Simulation summary

OFR2 gives a 2D form of nickel(II) selenide (NiSe) (R-3m) (1 layer) a work function of 4.68 eV.

HSE06 gives the (101) face of BaRh2Ge2 (barium rhodium germanide) (I4/mmm) (11.8 Å film) a work function of 4.00 eV.

PBEsol gives the (001) face of Ti4CSb2 (I4/mmm) (21.0 Å film) a work function of 3.74 eV.

HSE12s predicts that the (110) face of intermetallic CrZn4 (I4/m) (12.6 Å film) has a work function of 3.94 eV.

optB88-vdW predicts that the (11-20) surface of ZrNbCAs (P-3m1) (5.0 Å film) has a work function of 4.15 eV.

r2SCAN+rVV10 predicts that the (11-20) face of intermetallic SrAg2Zn (R3m) (4.5 Å film) has a work function of 3.49 eV.

r²SCAN predicts that the (11-20) face of palladium(II) sulfide (PdS) (P63/mmc) (9.0 Å film) has a work function of 5.18 eV.

PBEsol gives a (010) slab of intermetallic Au4AgSn (about 13 Å thick (on the ordered crystal's own axes), with Co for the outermost Au) a work function of 4.62 eV.

HSE06 gives the (100) face of intermetallic LaIr2In2 (I4/mmm) (8.6 Å film) a work function of 3.96 eV.

PBEsol predicts that the (110) face of Zr2TiNbN4 (zirconium titanium niobium nitride) (P4mm) (8.9 Å film) has a work function of 2.60 eV.

PBEsol gives the (001) face of intermetallic Nb3WMo8 (Immm) (14.2 Å film) a work function of 4.18 eV.

HSE06 gives a (100) slab of intermetallic Pd2Zn5 (about 13 Å thick, with Li for the outermost Zn) a work function of 3.48 eV.

PBEsol predicts that the (100) face of YFe4As2 (yttrium iron arsenide) (P42/mnm) (10.7 Å film) has a work function of 4.63 eV.

PBEsol gives the (11-20) surface of TiPdGe (P-6m2) (10.6 Å film) a work function of 4.48 eV.

PBEsol predicts that a (11-20) slab of BaSrPtSi (barium strontium platinum silicide) (about 11 Å thick (on the ordered crystal's own axes), with La for the outermost Ba) has a work function of 3.04 eV.

HSE06 gives a (100) slab of Sc4Ga2O (scandium gallium oxide) (about 8 Å thick (on the ordered crystal's own axes), with Lu for the outermost Sc) a work function of 3.22 eV.

PBEsol gives the (010) surface of Ba2In (Pnma) (11.7 Å film) a work function of 2.60 eV.

v2-sregTM predicts that a (001) slab of intermetallic LaPdIn2 (about 11 Å thick, with Sn for the outermost In) has a work function of 4.26 eV.

HISS predicts that the (001) surface of PdSbF6 (Fm-3m) (12.5 Å film) has a work function of 6.32 eV.

r2SCAN+SOC gives the (100) surface of TaV4Ga3 (Immm) (8.5 Å film) a work function of 4.02 eV.

PBEsol predicts that the (110) face of CrMn2Si (chromium manganese silicide) (P4/mmm) (5.9 Å film) (remark: doubtful) has a work function of 4.87 eV.

MS0 gives the (110) face of intermetallic Pt4Sn (I4/m) (8.9 Å film) a work function of 4.99 eV.

r²SCAN predicts that the (001) face of intermetallic LaNiCu2 (P-1) (6.0 Å film) has a work function of 4.12 eV.

r²SCAN gives the (001) face of intermetallic TiIrZn2 (P21/m) (10.0 Å film) a work function of 4.53 eV.

rev-vdW-DF2 gives Al_Mo in a sheet of NbMoS4 (niobium molybdenum sulfide) (under +4% of biaxial strain in its plane, 25% Al) a work function of 6.18 eV.

r2SCAN+SOC predicts that the (11-20) face of Nb3ZrCN3 (P3m1) (7.6 Å film) has a work function of 3.92 eV.

WC gives the (110) face of intermetallic SrSc4Ni5 (P4/mmm) (9.0 Å film) a work function of 2.46 eV.

HISS gives the (100) face of Ni7Ge2Si (I4/mmm) (3.6 Å film) a work function of 4.87 eV.

r2SCAN+SOC gives the (110) face of intermetallic Zr5MoRh4 (P4/mmm) (7.0 Å film) a work function of 4.04 eV.

BLYP gives a (110) slab of intermetallic ZrPd2In (about 7 Å thick, with Pb for the outermost In) a work function of 3.72 eV.

BLYP gives the (100) face of LaNiGe (lanthanum nickel germanide) (P4/nmm) (4.2 Å film) a work function of 1.95 eV.

r²SCAN predicts that a 2D form of Pd5BiSe2 (palladium bismuth selenide) has a work function of 4.89 eV.